Within r²SCAN, K3Ge(OH)S3·H2O (#2) is found to have an elastic constant C11 of 40.2 GPa, an elastic constant C12 of 16.2 GPa, an elastic constant C13 of 8.7 GPa, an elastic constant C22 of 28.6 GPa, an elastic constant C23 of 10.3 GPa and an elastic constant C33 of 36.7 GPa. Cu9 In2 Zr1 (#166) was studied in r²SCAN, where its elastic constant C11 equals 203 GPa, its elastic constant C12 equals 106 GPa, its elastic constant C13 equals 99.9 GPa, its elastic constant C33 equals 201 GPa, its elastic constant C44 equals 43.6 GPa and its elastic constant C14 equals 10.3 GPa. Within r²SCAN, Ir3 Ni3 Ta2 (#47) is found to have an elastic constant C11 of 440 GPa, an elastic constant C12 of 239 GPa, an elastic constant C13 of 215 GPa, an elastic constant C22 of 438 GPa, an elastic constant C23 of 204 GPa and an elastic constant C33 of 416 GPa. Within r²SCAN, BiGaO4 (Cmmm) is found to have an elastic constant C11 of 435 GPa, an elastic constant C12 of 8.4 GPa, an elastic constant C13 of 90.2 GPa, an elastic constant C22 of 304 GPa, an elastic constant C23 of 181 GPa and an elastic constant C33 of 361 GPa. Within r²SCAN, As3 Sb2 Sc6 Te1 (#12) is found to have an elastic constant C44 of 73.2 GPa, an elastic constant C55 of 45.2 GPa, an elastic constant C66 of 42.9 GPa, an elastic constant C15 of 13.7 GPa, an elastic constant C25 of -8.9 GPa and an elastic constant C35 of -6.8 GPa. Within r²SCAN+U, As2 Ba1 Mo1 O8 (#147) is found to have an elastic constant C11 of 94.7 GPa, an elastic constant C12 of 25.4 GPa, an elastic constant C13 of 32.9 GPa, an elastic constant C33 of 67.0 GPa, an elastic constant C44 of 25.9 GPa and an elastic constant C14 of 3.5 GPa. Ba3Zn2In4 (C2/m) was studied in r²SCAN, where its elastic constant C46 equals -0.9 GPa. In3PO4 (P63) was studied in r²SCAN, where its elastic constant C11 equals 32.2 GPa, its elastic constant C12 equals 6.0 GPa, its elastic constant C13 equals 11.7 GPa, its elastic constant C33 equals 52.1 GPa and its elastic constant C44 equals 20.8 GPa. Within r²SCAN, Cu1 Ni1 Si1 Sr1 (#186) is found to have an elastic constant C11 of 192 GPa, an elastic constant C12 of 67.0 GPa, an elastic constant C13 of 24.4 GPa, an elastic constant C33 of 125 GPa and an elastic constant C44 of 17.3 GPa. Within r²SCAN, Hf3 Sn2 Ti4 (#12) is found to have an elastic constant C11 of 194 GPa, an elastic constant C12 of 86.2 GPa, an elastic constant C13 of 50.7 GPa, an elastic constant C22 of 150 GPa, an elastic constant C23 of 112 GPa and an elastic constant C33 of 171 GPa. Sc4FeIn3 (P4/mmm) was studied in r²SCAN, where its elastic constant C11 equals 101 GPa, its elastic constant C12 equals 62.4 GPa, its elastic constant C13 equals 62.2 GPa, its elastic constant C33 equals 93.1 GPa, its elastic constant C44 equals 47.9 GPa and its elastic constant C66 equals 52.5 GPa. Mg1 O4 V2 (#1) was studied in r²SCAN+U, where its elastic constant C45 equals -1.8 GPa, its elastic constant C46 equals -0.7 GPa and its elastic constant C56 equals 18.4 GPa.